DFT results

crystal	case	method	remark	result
NiCl2 on Ni/Si-terminated NiSi(111) in the presence of preadsorbed chlorine (6.9 × 10¹⁴ atoms/cm²)	supercell area of 1.16 nm²	rev-vdW-DF2	the layer rearranges into a higher form than its reference, and a lower one may exist	shortest bond from adsorbate Ni to surface Si 2.26 Å; shortest bond from adsorbate Ni to surface Ni 2.51 Å; shortest bond from adsorbate Cl to surface Ni 2.43 Å; shortest bond from adsorbate Cl to surface Si 2.14 Å; longest Ni-Cl bond length within the adsorbate 2.33 Å
Ni(tmeda) adsorbed on Si-terminated NiSi2(111) precovered with 5.2 Cl per nm²	1.15 nm² cell, tmeda: tetramethylethylenediamine	rev-vdW-DF2	-	shortest bond from adsorbate Ni to surface Si 2.30 Å; shortest bond from adsorbate Ni to surface Ni 2.66 Å; Ni-N bond length within the adsorbate 2.12 Å; longest C-N bond length within the adsorbate 1.50 Å; C-C bond length within the adsorbate 1.53 Å